DFT results

[DFT-r2SCAN] YRhIr2B in P4/mmm: Fermi-level density of states g(EF) in the presence of SOC = 0.59 per eV per atom, cohesive energy Ec including the spin-orbit interaction = 6.39 eV/atom
[r2SCAN+rVV10] NaAg2AcCl6 in R3: energy above hull (E_hull) = 87 meV atom⁻¹, E_coh = 3.71 eV/atom, crystal density = 4.23 g/cm^3, formation energy per atom including spin-orbit coupling = -1.793 eV/atom
[r2SCAN+U] YCu3O2(SeO3)2Cl in Pmmn: total magnetic moment per atom = 0.2 μ_B/atom
[r2SCAN+U] ZnMoF5 in P21/c: c-axis hole mass mh,c = 4.1 mₑ, effective mass of holes in the b direction = 47 mₑ
[r2SCAN+rVV10 shifted to the HSE06 gap] RbCdInBr6 in P312: direct absorption onset at α = 1 μm⁻¹ = 4.10 eV, theoretical offset of the absorption onset above the band gap = 0.21 eV, direct absorption onset at α = 10 μm⁻¹ = 4.55 eV, direct-transition absorption coefficient α(589 nm) = 0.00 per μm, theoretical maximum power conversion efficiency of a 0.5 μm thick solar cell from direct absorption = 0.0 %
[r2SCAN+rVV10] PdP4F12 in I-43m: zz component of the Pd electric-field-gradient tensor in its principal axis system = 0.00 ×10²¹ V/m², zz component of the P electric-field-gradient tensor in its principal axis system = -13.1 ×10²¹ V/m², EFG asymmetry parameter η at the P site = 0.00, zz component of the F electric-field-gradient tensor in its principal axis system = 16.2 ×10²¹ V/m², EFG asymmetry parameter η at the F site = 0.06
[DFT-r2SCAN] Ba7Hf(BO3)6 in R-3: modulus of elasticity in shear = 30.6 GPa, Young's modulus = 78.4 GPa, Poisson's ratio = 0.28, crystal density = 5.14 g/cm^3, B = 58.0 GPa, universal anisotropy index A^U = 0.17
[DFT-r2SCAN] Li4RhPdCd2 in P-4m2: theoretical energy gap = 0.0 eV
[DFT-r2SCAN] Pt3Ge in Cmcm: bandwidth of hyperbolic dispersion = 0.00 eV, average interband ε₂ between 800 and 2500 nm = 52
[DFT-r2SCAN] Ni6Ga2B in Fm-3m: theoretical energy gap = 0.0 eV
[r2SCAN+U+rVV10] Rb2CrBrCl3 in Aea2: average electron effective mass = 2.10 mₑ
[DFT-r2SCAN] CaSc5Pd6 in Cmmm: bulk modulus B0 = 105 GPa
[r2SCAN shifted to the HSE06 gap + SOC] Tl3PbCl5 in P41: n∞ = 2.22, electronic dielectric constant = 4.91, refractive index at 589 nm = 2.33, birefringence Δn at long wavelengths = 0.014, Δn at 589 nm = 0.020, νd = 14
[DFT-r2SCAN] La3CoGaS7 in P63: pressure coefficient of the band gap dE_g/dP = -33.3 meV/GPa, theoretical band-gap deformation potential dE_g/d ln V = 1.88 eV, theoretical direct band gap deformation potential ∂Eg,dir/∂ln V = 1.27 eV, volume scaling exponent of the magnetic moment = 0.20, B = 56.5 GPa
[DFT-r2SCAN] Y2Ru2Si2B in C2/m: volume = 17 A^3/atom
[DFT-r2SCAN] SrLa4ON4 in I4/m: La 5d PDOS per atom integrated over occupied states = 1.5, DOS-weighted average of E − E_VBM over occupied La 5d states = -1.73 eV, La 4f PDOS per atom integrated over occupied states = 0.2, DOS-weighted average of E − E_VBM over occupied La 4f states = -1.10 eV, O 2p PDOS per atom integrated over occupied states = 5.0, DOS-weighted average of E − E_VBM over occupied O 2p states = -2.98 eV